W3TiSi8 (P4/mmm, No. 123) by DFT-r2SCAN → density 8.429 g cm⁻³, mean NN distance 2.609 Å, lattice parameter a 3.203 Å, length of lattice vector c 15.83 Å, average distance from the Ti site to its 10 nearest neighbors 2.643 Å
HfPb (Cmcm, No. 63) by DFT-r2SCAN → density 13.12 g cm⁻³, mean NN distance 2.988 Å, lattice parameter a 4.173 Å, b 10.96 Å, length of lattice vector c 4.271 Å, average distance from the Hf site to its 9 nearest neighbors 3.091 Å
RbCdSbF6 (P312, No. 149) by DFT-r2SCAN → density 3.960 g cm⁻³, mean NN distance 2.281 Å, lattice parameter a 6.053 Å, average distance from the Sb site to its 6 nearest neighbors 2.204 Å
Rb2Na2TiSe4 (C222) by DFT-r2SCAN → density 3.100 g cm⁻³, mean NN distance 2.764 Å, lattice parameter a 6.707 Å, b 13.85 Å, length of lattice vector c 6.695 Å, average distance between Na and its 4 nearest neighbours 2.817 Å
Hg3WN4 (I-42m, No. 121) by DFT-r2SCAN → density 10.80 g cm⁻³, mean NN distance 2.043 Å, lattice parameter a 5.093 Å, length of lattice vector c 9.981 Å, average distance from the Hg site to its 4 nearest neighbors 2.312 Å
Zr2Ni2AlSb (I-42d, No. 122) by DFT-HSE06 → density 6.887 g cm⁻³, mean NN distance 2.564 Å, lattice parameter a 6.002 Å, length of lattice vector c 12.01 Å, average distance between Al and its 10 nearest neighbours 2.822 Å
Y3Ge2 (R-3m, No. 166) by r²SCAN+D3(BJ) → density 4.589 g cm⁻³, mean NN distance 2.832 Å, lattice parameter a 4.195 Å, length of lattice vector c 29.34 Å, average distance from the Ge site to its 6 nearest neighbors 2.883 Å
Bi4S4I3Cl (P3m1, No. 156) by r²SCAN+D3(BJ) → density 5.949 g cm⁻³, mean NN distance 2.871 Å, lattice parameter a 8.212 Å, length of lattice vector c 6.597 Å, average distance between Cl and its 3 nearest neighbours 2.926 Å, average distance between I and its 3 nearest neighbours 3.224 Å